In-substituted 3C-SiC (F-43m) at a doping level of 3.0×10²¹ atoms/cm³ (6.25% of C lattice positions), neutral dopants arranged periodically, fixed undoped r2SCAN cell, without spin-orbit interaction / LAK on r²SCAN geometries (remark: not checked against measurements; the conduction band edge is ill-defined) / doping-induced shift of the lowest level of the split conduction band edge (minority spin) -0.818 eV / spectral weight carried by the lowest level split from the bottom of the conduction band, for minority spin 26 % / doping-induced shift of the second-lowest level of the split conduction band edge (minority spin) 0.329 eV / spectral weight of the next-to-lowest minority-spin level formed by the splitting of the bottom of the conduction band 63 %
amorphous mixed oxide of indium, gallium and zinc in the atomic proportions 1:4:1, O atom (bonded to 3 Ga; 3.27 Å from the defect) at interstitial H (charge -1; as a hydroxyl; nearest metals Ga at 2.4 Å, Ga at 2.4 Å, Ga at 2.5 Å, In at 2.6 Å and Ga at 2.8 Å) / r2SCAN (remark: not checked against measurements; a learned potential made the glass; metals trap two of the electrons, and in HSE06 such forms are almost never as stable as charge +1; includes a lasting rearrangement of the glass; without the cell's charged background, about 0.2 eV higher per unit of positive charge; with the core hole its sign may differ) / initial-state O 1s binding energy relative to the average for oxygen in the defect-free film 0.10 eV / ΔEB(O 1s, initial state) with respect to the same site in the defect-free cell 0.33 eV
clean Ta(110), ordered monolayer of the carboxylic acid C9H18O2 (R-COOH → RCOO* + ½ H2, R = octyl) / r²SCAN+rVV10 on rev-vdW-DF2 geometries (remark: not checked against measurements; a small difference, which magnifies errors; at one density or more, a carboxylate has bent over, and binds through its carbon too) / reaction energy per additional molecule as coverage goes from 4.35 to 5.21 nm⁻² (negative if favourable) -2.9 eV
2H-aluminum nitride, substitutional lithium on the aluminum site neighboring substitutional scandium on the aluminum site, charge -1, spin 1/2, about Cs symmetry, nucleus: Al with 4 N at 1.85 to 1.91 Å, 1.85 Å from the atom with the most spin, mean of 2 alike / HSE06 (remark: the isotropic part lacks core polarization) / smallest-magnitude principal value of the ²⁷Al hyperfine tensor -23.3 MHz / intermediate-magnitude principal value of the ²⁷Al hyperfine tensor -26.2 MHz / largest-magnitude principal component of A(²⁷Al) -26.8 MHz
indium phosphide (InP) (F-43m), As substituting for In at the In core of a 90° Shockley partial, Burgers vector 1/6⟨112⟩, line along ⟨110⟩, glide plane (111), core structure: glide set, with the double-period reconstruction, one defect per 16.7 Å of line / r2SCAN (remark: this method missed its lab check in Si) / binding energy to the dislocation in charge state 0 (positive = attractive) 1.22 eV
a Si dangling bond (backed by one Ge, one O and one Si) with P in place of the Si near the interface of SiO2 on Si0.5Ge0.5(001) strained to Si, 0.7 Å into the Si0.5Ge0.5 from interface 2 / HSE06 (remark: one site in one model; not checked against measurements) / passivation reaction energy (negative if exothermic) exchanging atoms with black P and Si (Fermi level at mid-gap of Si0.5Ge0.5) -0.25 eV
ordered Ga0.125Al0.875N (Cm), substitutional rhenium on the aluminum site, ordered alloy, Wyckoff position 4b, coordinated by 4 N at an average distance of 1.89 Å / r2SCAN / shortest Re–N bond length, q = +1 1.92 Å / magnitude of the Re displacement from its lattice site for defect charge +1 0.25 Å / shortest Re–N bond length, q = 0 2.00 Å / magnitude of the Re displacement from its lattice site for defect charge 0 0.39 Å / shortest Re–N bond length, q = -1 2.08 Å / magnitude of the Re displacement from its lattice site for defect charge -1 0.20 Å
sapphire (alumina), substitutional carbon on the aluminum site neighboring substitutional silicon on the aluminum site, charge +1, spin 1/2, about C3 symmetry, nucleus: Al with 6 O at 1.88 to 1.96 Å, 2.76 Å from the atom with the most spin / r²SCAN on HSE06 geometries (remark: the isotropic part lacks core polarization) / ²⁷Al isotropic hyperfine coupling constant -7.20 MHz / b(²⁷Al) = (A∥ − A_iso)/2 1.41 MHz
elementary step HCOOH* ⟶ COOH* + H* on a Ru(0001) surface precovered with 2,4-dimethylpentadienyl (C7H11) at 1.3 nm⁻², 1.59 nm² cell, dmpd: 2,4-dimethylpentadienyl / r²SCAN+rVV10//rev-vdW-DF2 (remark: the same calculation in rev-vdW-DF2 missed its lab check on clean surfaces' barriers; the saddle has no imaginary mode on a rigid slab; any barrier to entering the layer is left out) / transition-state energy relative to the gas-phase reactant -0.74 eV
cobalt (Co) (Fm-3m), open ledge with line direction [11-2] on the (111)-oriented surface, no reconstruction, monolayer-high, from the (243) vicinal surface with 7.3 Å wide terraces / r²SCAN+rVV10 on rescaled PBEsol geometries (remark: this method missed its lab check) / E_step per period along the step 809 meV / step line energy 188.6 meV/Å
SiH2CH3 adsorbed on Si-terminated CoSi2(111) precovered with 5.4 CH3 per nm², 1.12 nm² cell / rev-vdW-DF2 (remark: the surface itself rearranges) / Bader charge on the adsorbate (net) -0.16 e / adsorption-induced work function shift Δφ -0.23 eV / wavenumber of the stiffest harmonic adsorbate mode 3040 1/cm
4H-silicon carbide (P63mc), carbon antisite on the silicon site neighboring substitutional chlorine on the carbon site, on a hexagonal C lattice site and a quasi-cubic Si lattice site, total spin moment 1 μB in the 0 charge state and 0 μB in the -1 charge state / HSE06 (remark: the same atoms are lower as another defect; depends on the cell's size; such barriers missed their lab check, and real ones can be far lower) / electron capture barrier Eb (classical, CCD, initial charge state q = 0) 0.03 eV / Marcus barrier for conduction-band electron capture by the 0 charge state 0.04 eV
near-interface N_Si in SiO2/4H-SiC (polar faces), within the 4H-SiC layer, 0.6 Å from its C-polar (000-1) face adjoining SiO2 at interface 2, site bonded to 4 C / TASK (remark: one site in one model; one charge is only metastable; includes a wider rearrangement of the stack; the same calculation in HSE06 missed its lab check) / (-1/-2) charge transition level above the VBM of 4H-SiC 4.10 eV / (-1/-3) charge transition level above the VBM of 4H-SiC 3.92 eV / (-2/-3) charge transition level above the VBM of 4H-SiC 3.74 eV
amorphous InGaO_x (In/Ga = 1/1), O atom (neighbours Ga at 1.83 Å (which has 4 O), Ga at 1.92 Å (4 O), Ga at 1.96 Å (3 O); 3.3 Å from the defect) at an O vacancy (charge 0; the missing O was bonded to 3 In and 1 Ga; nearest metals Ga at 1.6 Å, In at 2.1 Å, In at 2.6 Å, In at 2.6 Å and Ga at 3.6 Å) / LAK ΔSCF on r²SCAN geometries (remark: not checked against measurements; a learned potential made the glass) / ΔEB(O 1s) with respect to the pristine-film O average 0.83 eV
transition state 2 of the Ti(OH)F2-OTi(OH)3 + HF2⁻ reaction in aqueous solution (Ti–O scission, cluster model of TiO2), 3 further explicit waters, etchant at 1 mol/L, a path on which the metal first binds the new group; at this point: Ti-F forms / B3LYP-D4/C-PCM / length of the Ti–O bond to the leaving group 1.853 Å / abs(ν_imag) 87 1/cm / d(Ti–F) of the forming bond 3.129 Å / angle between the forming bond and the leaving-group bond 72 °
CH3CH2I(ad) → CH2CH2I(ad) + H(ad) on EtCp/Mo(110) (EtCp precoverage 2.3 × 10¹⁴ cm⁻²), periodic surface cell of 1.75 square nanometres / harmonic transition-state theory on optB88-vdW//rev-vdW-DF2 (remark: the same calculation in rev-vdW-DF2 missed its lab check on clean surfaces' barriers; the path may rise further; any barrier to entering the layer is left out; only an estimate, as no saddle converged; may be too fast, as any rise to the separated fragments isn't counted; a reactant or product has no intact minimum; further bonds break past the saddle) / base-10 logarithm of the reaction probability per incident gas molecule at 300 °C, if not blocked by the layer -0.2
ZrCl4 adsorbed on bare anatase TiO2(001), coverage 0.78 per nm², intact / r²SCAN+rVV10 (remark: the real surface's reconstruction is left out; the surface is metastable, as it has a lower form; a bond of the surface opens) / E_def(surface) 2.63 eV / adsorbate deformation energy 2.98 eV / E_int between the deformed adsorbate and surface -9.71 eV / adsorption energy contribution from nonlocal vdW correlation -0.52 eV / ΔE_ZPE on adsorption 0.04 eV / maximum adsorbate vibrational wavenumber (harmonic approximation) 419 1/cm
single Mn adatom on Cu(111) with both in-plane lattice constants reduced by 3% / r²SCAN+rVV10 (remark: not checked against measurements) / activation energy for adatom hopping along the easiest direction 0.023 eV
a 6-atom Re cluster on a free monolayer of MoS2, with one top S in 16 missing, lowest form found, unreacted with the surface / r²SCAN+rVV10 (remark: this method missed its lab check) / formation energy per metal atom (reference: bulk metal) 2.62 eV / mean adsorption energy per atom relative to free atoms (positive = exothermic) 5.34 eV
alpha-cristobalite SiO2 (101) surface carrying 4.9 × 10¹⁴ single silanols/cm², band of the O-H stretch of weakly hydrogen-bonded OH bonded to Si (the higher in wavenumber of 2 such; 3 modes per cell) at the reacting site before the step O-H* + HfI4 → O-HfI3* + HI, slab model with a cell area of 1.6 nm² / r²SCAN+rVV10 (remark: such values missed their lab check in r2SCAN+rVV10; rough for a hydrogen-bonded group) / ν_anh (Morse estimate) 3582 1/cm
one H atom on free-standing graphene with a divacancy whose 4 rim atoms are replaced by N and O in turn / r²SCAN+rVV10 (remark: barely checked against measurements) / BE at the most stable site (vs. gas-phase atom, positive if bound) 3.19 eV / deepest-site energy with respect to half a H2 molecule -0.86 eV / ΔE vs a pristine-sheet adatom (deepest site) -2.34 eV
one adsorbed Ir atom on an Re(0001) substrate / r²SCAN+rVV10 (remark: this method missed its lab check on metal adatoms) / adatom adsorption energy, E_ads = E(slab+atom) − E(slab) − E(atom) -6.796 eV
an adlayer of CuCp on Al/Cu-terminated η2-CuAl(001) (axes b < c < a), 1.23 nm² cell / rev-vdW-DF2 / work function Φ at 3.2 nm⁻² 4.15 eV / adsorbate Bader charge, averaged over the adlayer, at 3.2 adsorbates/nm² -0.80 e / work function Φ at 4.1 nm⁻² 4.64 eV / adsorbate Bader charge, averaged over the adlayer, at 4.1 adsorbates/nm² -0.73 e / work function Φ at 4.9 nm⁻² 4.72 eV / adsorbate Bader charge, averaged over the adlayer, at 4.9 adsorbates/nm² -0.62 e
B1 lead sulfide, ruthenium at an interstitial site / HSE06 / shortest Ru–S bond length, q = +3 2.38 Å / shortest Ru–S bond length, q = +2 2.43 Å / shortest Ru–S bond length, q = 0 2.38 Å
β-Si3N4(0001) (NH2: 6.0 nm⁻², NH: 6.0 nm⁻²), band of the N-H stretch of hydrogen-bonded NH bonded to two Si (the lower in wavenumber of 2 such; one mode per cell) at the reacting site before the step N-H* + N-Hf(NH2)3* → (N)2Hf(NH2)2* + NH3 (earlier: HfCl4 binds at N-H and loses Cl as HCl, then NH3 replaces the grafted group's Cl with NH2, releasing HCl (three times)), slab model with a cell area of 1.5 nm² / r²SCAN+rVV10 (remark: such values missed their lab check in r2SCAN+rVV10) / harmonic frequency 3126 1/cm / harmonic wavenumber ν̃ of the deuterated analogue (D instead of H) 2288 1/cm
zero-bias MIM junction of FE ZrO2(001) (Pca2_1) with Mo(110) on both sides, 8 cation planes thick, bcc Mo strained to fit the film, abrupt single-domain model, polarization counted from cubic fluorite, with 1/2 F added for each outermost cation at its top interface / PBEsol on r²SCAN+rVV10 geometries (remark: not checked against measurements) / ΦBn(P↑) − ΦBn(P↓), averaged over both interfaces 0.04 eV / net energy change on reversing the polarization from down to up -0.13 J/m²
hexagonal La2O3 (P-3m1), interstitial Pd, with the pure elements as reservoirs / HSE06 (remark: a lower state may be missing; a hybrid suits this metal reservoir poorly; not checked against measurements) / E_f(q = -2, EF = E_VBM) 11.52 eV
clean Ti(0001), reaction N2H4 → NHNH2* + H* (dissociative adsorption), 1.19 nm² simulation cell / rev-vdW-DF2//r²SCAN+rVV10 (remark: not checked against measurements; its electronic state is in doubt; may bind too weakly, as it quenches the slab's magnetism in r2SCAN+rVV10; r2SCAN+rVV10's magnetism here may be an artefact) / adsorption energy before reaction (negative if bound) -1.64 eV
amorphous mixed oxide of indium, gallium and zinc in the atomic proportions 3:2:1, O atom (bonded to 2 In and 1 Ga; 3.96 Å from the defect) at an O vacancy holding one H (charge -1; as H on metal; the missing O was bonded to 1 In, 2 Ga and 1 Zn; nearest metals Ga at 1.8 Å, In at 1.9 Å, Ga at 2.3 Å, Zn at 2.3 Å and Ga at 3.5 Å) / LAK on r²SCAN geometries (remark: such values missed their lab check; a learned potential made the glass; metals trap two of the electrons, and in HSE06 such forms are almost never as stable as charge +1) / NQCC C_Q for ¹⁷O 1.74 MHz
reaction AlCl3* → AlCl2* + Cl* on Al-terminated RuAl(100) precovered with 2.5 Me-amd per nm², 1.61 nm² cell, Me-amd: N,N'-dimethylacetamidinate / optB88-vdW//rev-vdW-DF2 (remark: the same calculation in rev-vdW-DF2 missed its lab check on clean surfaces' barriers; the barrier may be too high, as the path starts above the reactants' lowest state; the saddle has no imaginary mode on a rigid slab) / transition-state energy relative to the gas-phase reactant -2.02 eV
monoclinic (P21/c) Hf0.5Zr0.5O2 with Ba on 3.12% of the cation sites and Ta on 6.25% of the cation sites, stress-free, one quasi-random Zr15Hf14Ta2BaO64 cell / HSE06 / mean static k value at fixed strain 20.0 / minimum principal value of the static relative permittivity tensor at fixed strain 16.3 / intermediate principal clamped static permittivity ε^S 21.1 / largest principal static dielectric constant at fixed strain 22.6
gaseous SbOF3, name: trifluorooxoantimony / binary-encounter-Bethe (BEB) theory on G0W0 levels//ωB97X-D3(BJ) (remark: not checked against measurements) / peak position of the electron-impact ionization cross section 104 eV